First-principles data

compound; symmetry; case; method; remark; result
hexagonal GaN; -; H interstitial paired with Mn substituting for Ga, charge +1, spin 2, about Cs symmetry, nucleus: Ga with 4 N at 1.93 to 1.95 Å, 3.32 Å from the atom with the most spin, mean of 2 alike; PBEsol on HSE06 geometries; -; "nuclear quadrupole coupling constant (NQCC) of gallium-69 -5.64 MHz; local spin population from Voronoi analysis 0.014 electrons"
beta-Ga2O3; C2/m; interstitial C, charge +1, spin 1/2, about C1 symmetry, nucleus: Ga with 6 O at 1.93 to 2.08 Å, 3.2 Å from the atom with the most spin; PBEsol on HSE06 geometries; this charge is never the stable one; "nuclear quadrupole coupling constant (NQCC) of gallium-69 18.7 MHz; local spin population from Voronoi analysis 0.017 electrons"
c-In2O3; -; Ga substituting for In paired with C substituting for O, charge +3, spin 1/2, on the In site with 6 O at a mean 2.19 Å, about C1 symmetry, nucleus: Ga with 3 O at 1.85 to 1.86 Å and 1 C at 1.91 Å, part of the defect, 3.31 Å from the atom with the most spin; HSE06 hybrid DFT; probably depends on the cell's size; "nuclear quadrupole coupling constant (NQCC) of gallium-69 37.9 MHz; quadrupole asymmetry parameter 0.64; local spin population from Voronoi analysis 0.032 electrons; s-projected spin magnetization within the atom's PAW sphere 0.001 electrons; PAW-sphere p spin population of the atom 0.007 electrons; d-orbital spin population in the atom's PAW sphere 0.002 electrons"
wurtzite ZnO; P63mc; Ga on Zn's site next to N on O's site, charge +1, spin 1/2, about Cs symmetry, nucleus: Ga with 3 O at 1.87 to 1.88 Å and 1 N at 1.89 Å, part of the defect, 1.89 Å from the atom with the most spin; r2SCAN on HSE06 geometries; -; "nuclear quadrupole coupling constant (NQCC) of gallium-69 -18.1 MHz; local spin population from Voronoi analysis -0.003 electrons"
wurtzite AlN; -; Zn substituting for Al paired with Ga substituting for Al, charge +1, spin 1, about Cs symmetry, nucleus: Ga with 4 N at 1.92 to 1.98 Å, part of the defect, 4.93 Å from the atom with the most spin; r2SCAN on HSE06 geometries; -; "nuclear quadrupole coupling constant (NQCC) of gallium-69 18.0 MHz; local spin population from Voronoi analysis -0.001 electrons"